Computed values

1. free-standing (010) slab of polar orthorhombic (Pca21) HfO2 with 6 cation layers, polarization along c, HCl adsorbed on both sides, 1 per side per 26 Å² surface cell: r2SCAN+rVV10 (remark: not checked against measurements; sensitive to the arrangement of H) absolute electrostatic potential energy difference between the vacuum regions on either side of the slab 0.00 eV, change in ionization potential relative to the bare film (from the bulk VBM, averaged over both surfaces) 0.68 eV
2. free-standing (101) slab of tetragonal (P42/nmc) ZrO2 with 8 cation layers, indexing cell 3.6 Å × 3.6 Å × 5.2 Å, H2O uptake of 4 per 45 Å² per side: r2SCAN on r2SCAN+rVV10 geometries (remark: not checked against measurements; sensitive to the arrangement of H) absolute electrostatic potential energy difference between the vacuum regions on either side of the slab 0.01 eV
3. unsupported 6-cation-layer Hf0.5Zr0.5O2 (100) slab cleaved from the monoclinic P21/c phase, alternating planes of hafnium and zirconium, uptake of 2 HCl per 27 Å² cell on each face: PBEsol on r2SCAN+rVV10 geometries (remark: not checked against measurements; sensitive to the arrangement of H) absolute electrostatic potential energy difference between the vacuum regions on either side of the slab 0.00 eV